Task: estimate the r2SCAN result for the substitutional-interstitial Cu-N pair (Cu on the Al site) in cubic Al (aluminum) (space group Fm-3m, No. 225) (108-atom host supercell) (remark: not checked against measurements; may not be converged with the k-mesh; only an order of magnitude, with no vibrational entropy).
Answer: log10 of the equilibrium association constant K = [XY]/([X][Y]) in dilute solution at 100 °C (pair and free-solute concentrations per host atom) 1.4 and log10 of the equilibrium association constant K = [XY]/([X][Y]) in dilute solution at 400 °C (pair and free-solute concentrations per host atom) 1.3

Q: What does PBEsol on rescaled r²SCAN geometries give for the substitutional Ru-P pair (both on Cu sites) in cubic Cu (copper) (space group Fm-3m, No. 225) (108-atom host supercell) (remark: not checked against measurements; only an order of magnitude, with no vibrational entropy)?
A: The log10 of the equilibrium association constant K = [XY]/([X][Y]) in dilute solution at 100 °C (pair and free-solute concentrations per host atom) is 6.1 and the log10 of the equilibrium association constant K = [XY]/([X][Y]) in dilute solution at 400 °C (pair and free-solute concentrations per host atom) is 3.9.